Crystal, Symmetry, System, Method, Theoretical bandgap [eV]
tetragonal Al1 Hf1 Ir2 Sr1, "I-4m2, #119", "(1 0 0)-oriented surface, film thickness 4.2 Å", DFT-HSE06, 0.0